Calculated properties

formula, system, method, remark, shortest Se-N distance (center to ligand) [Å], longest Se-N distance (center to ligand) [Å], N-Se-N angle [degrees]
gaseous Se(NEtMe)2⁺, "doublet, cation of: bis(ethylmethylamido)selenium", ωB97X-D3(BJ), the ion is at best metastable, 1.748, 1.806, 105